Within r2SCAN, an O atom (bonded to 2 In, 1 Ga and 1 Zn; 2.89 Å from the defect) at interstitial H (charge +1; as a hydroxyl; nearest metals In at 2.5 Å, In at 2.6 Å, Ga at 2.9 Å, In at 3.2 Å and In at 3.5 Å) in InGaZnO4 in a low-density amorphous state at 5.53 g/cm³ (remark: not checked against measurements; a learned potential made the glass; without the cell's charged background, about 0.2 eV higher per unit of positive charge; with the core hole its sign may differ) is found to have an initial-state ΔBE(O 1s) vs. the O mean in the defect-free film of -0.02 eV and a change in the atom's initial-state O 1s binding energy on introducing the defect of 0.10 eV.
An In atom (bonded to 5 O; 3.50 Å from the defect) at an O vacancy with one H 2.1 Å away (charge -1; as H on metal; the missing O was bonded to 1 In and 2 Ga; the metals nearest to the vacant site are Ga at 1.4 Å, In at 1.7 Å, Ga at 2.5 Å, Ga at 3.4 Å and Ga at 3.4 Å) in indium gallium oxide (amorphous, 1 In per 1 Ga) was studied in HSE06 on r2SCAN geometries (remark: such values missed their lab check, which had only other elements; a learned potential made the glass; the structure isn't a minimum in HSE06; metals trap two of the electrons, and in HSE06 such forms are almost never as stable as charge +1), where its quadrupole coupling constant C_Q of ¹¹⁵In equals 127 MHz.
the gas-phase ligand exchange TiHI3 + SiH4 → TiH2I2 + SiH3I was studied in PW6B95-D3(BJ)//ωB97X-D3(BJ) (remark: not checked against measurements; the saddle lies below the separated products), where its Δ‡H at 298 K (singlet PES, referenced to separated reactants) equals 57.9 kJ mol⁻¹.
Within r2SCAN, an O atom (bonded to 1 Ga and 2 Zn; 3.87 Å from the defect) at an O vacancy holding two H (charge +2; as one H on metal and a hydroxyl; the missing O was bonded to 2 Ga and 1 Zn; nearest metals Ga at 1.7 Å, Ga at 1.9 Å, Zn at 2.3 Å, Zn at 2.7 Å and Ga at 3.4 Å) in gallium zinc oxide (amorphous, 1 Ga per 1 Zn) (remark: not checked against measurements; a learned potential made the glass; without the cell's charged background, about 0.2 eV higher per unit of positive charge; with the core hole its sign may differ) is found to have an initial-state ΔBE(O 1s) vs. the O mean in the defect-free film of -0.11 eV and a change in the atom's initial-state O 1s binding energy on introducing the defect of -0.10 eV.
a free-standing (101) film of 6 cation layers cut from tetragonal (P42/nmc) ZrO2 (indexed on a 3.6 × 3.6 × 5.2 Å cell, bare, doped with 2 Dy for Zr and 1 O vacancy per 45 Å² cell, dopants in the second cation layer) was studied in r2SCAN+rVV10 (remark: not checked against measurements), where its incorporation energy per Dy dopant from C-type Dy2O3, with monoclinic ZrO2 as by-product equals -0.570 eV per Dy and its doping-induced change in the vacuum level difference (dopant-side surface minus opposite surface) equals -1.02 eV.
Within r2SCAN, an interstitial Ti impurity in carbon-doped silicon oxide (SiCOH) with 2 CH3 per 3 Si (net charge +1, mean of the cells) (remark: the glass is a bond-switching model; an electronic state is unsure) is found to have an atoms-in-molecules charge of Ti at the migration TS of 1.52 e, a M_tot at the migration TS of 1.5 μB, a shortest interatomic distance to Ti at the migration transition state of 1.99 angstrom and a strain energy of the amorphous host at the migration saddle point of 5.97 eV.
a single Bi adatom on 4H-SiC(0001), with one H on each top Si atom (unreacted with the surface) was studied in HSE06+D3(BJ)//r2SCAN+rVV10 (remark: the same calculation in r2SCAN+rVV10 missed its lab check; rests on an intact structure that is metastable against reacting with the surface), where its atomic binding energy to the surface, referenced to the atom in vacuum (positive if bound) equals 0.30 eV.
Substitutional Cr on the Si site in disilicon dinitride oxide [Cmc21, no. 36] (charge +1, spin 1/2, about C1 symmetry, nucleus: Si with 1 O at 1.61 Å and 3 N at 1.71 to 1.76 Å, 2.97 Å from the atom with the most spin) was studied in DD-PBE0 on HSE06 geometries (remark: the isotropic part lacks core polarization), where its ²⁹Si Fermi contact term equals -14.3 MHz and its anisotropic ²⁹Si hyperfine constant b (A∥ = a + 2b) equals -1.39 MHz.
Within PBEsol at r2SCAN's lattice, substitutional Al on the Si site neighboring Cu in an interstitial position in α-quartz silicon(IV) oxide [P3221, no. 154] (charge +1, C1 symmetry, local vibrational mode: the highest of 2, mostly of atoms other than the defect's Al, in a phonon gap) (remark: its lab check passed, but had no case like this) is found to have a mode frequency (harmonic) of 931 1/cm.
Within r2SCAN-D4/SMD//B3LYP-D4, the oxidation of the Si–C bond in low-k OSG (modeled as a Si(OSiH3)2(OH)-CH3 cluster) by H2SO5 in water (stepwise oxidation mechanism, with 3 additional explicit waters, etchant as a preformed complex at 1 M) (remark: this method missed its lab check) is found to have a free energy of the pre-reaction complex with respect to the isolated reactants at 25 °C of 16.2 kJ mol⁻¹, a ΔG_TS1 referenced to the separate reactants (Si–O bond making and H transfer, T = 25 °C) of 71.2 kJ mol⁻¹, a G(adduct intermediate) − G(separated reactants) at 25 °C of 71.4 kJ mol⁻¹, a Gibbs energy of the second transition state relative to the separated reactants (C-O forms, Si-C breaks, O-O breaks and 2 H transfers, 25 °C) of 110.2 kJ/mol and a Gibbs free energy of the product complex relative to the separated reactants at 25 °C of -312.2 kJ mol⁻¹.
Within PBEsol on r2SCAN geometries, Cd migration by the vacancy mechanism in RhSi [Pnma] (on Si's site, paired with a vacancy of Si, axes b < a < c) (remark: the same calculation in r2SCAN missed its lab check) is found to have an activation energy of diffusion at a fixed vacancy concentration of 0.72 eV.
A substitutional Ge impurity neighboring a substitutional S impurity in cubic diamond (carbon) (charge -1, spin 1/2, about Cs symmetry, nucleus: C with 4 C at 1.50 to 1.58 Å, 1.5 Å from the atom with the most spin) was studied in HSE06, where its principal ¹³C hyperfine coupling constant of smallest magnitude equals 49.1 MHz, its ¹³C hyperfine tensor eigenvalue with the second-largest absolute value equals 49.4 MHz, its largest-magnitude principal value of the ¹³C hyperfine tensor equals 52.6 MHz and its part of the ¹³C hyperfine constant a_iso due to core-electron spin polarization equals 3.08 MHz.